DFT results

At the r2SCAN level, PbHfO4 [P21212, No. 18] shows a magnetization M of 0.00 Bohr magnetons per atom. At the PBE level, Eu3O4Br [Cmcm, No. 63] shows a magnetization M of 2.25 Bohr magnetons per atom.